First-principles data

compound	theory	remark	thermochemical threshold energy at 0 K [eV]
gas-phase DEA pathway from RuCl(OH) to the fragment anion OH⁻ and its neutral counterpart RuCl	PBE0-D3(BJ)//ωB97X-D3(BJ)	not checked against measurements	2.16